Computed values

r2SCAN meta-GGA run on cubic Ge [Fd3̄m], undissociated screw dislocation with interstitial C at its core,, Burgers vector 1/2⟨110⟩, line along ⟨110⟩, core structure: glide set, reconstructed with a double period, one defect per 16.1 Å of line finished: distance from C to its nearest atom (in the bulk, charge 0) = 1.83 Å, Löwdin charge of C (in the bulk, charge 0) = -0.85 e, relaxation volume (in the bulk, charge 0) = 12.7 Å³